Pb2CdAs2 [Cmc21] by TPSS (remark: doubtful) => average electron effective mass 0.36 m_e
trigonal Fe2Ni [P-3m1, #164], under biaxial strain of -3.6% in the (0001) plane, other dimensions fixed by GGA-PBE => magnetic moment per atom 1.83 Bohr magnetons per atom
tetragonal ordered MgSe0.8Te0.2 [I-4m2, #119] by PET-OMat-S (machine-learned potential) (remark: without LO-TO splitting) => maximum zone-center phonon frequency (no LO-TO splitting) 311 cm-1
monoclinic ordered Mg0.5Zn0.5WO4 [P2, #3], uniaxial strain ∥ [001]: +2.4% by mBJ => calculated minimum direct band gap 4.175 eV